Simulation summary

crystal  case  method  remark  stable charge across the gap of Ge [e]
dangling bond on a Ge atom bonded to three Ge, with added NH2, near the interface of GeO2 on Ge(001)  1.4 angstroms inside the germanium from interface 2  HISS  one site in one model; shallow levels aren't counted; a lower structure may be missing; the passivant also bonds to other atoms; its depth differs with its charge  0.00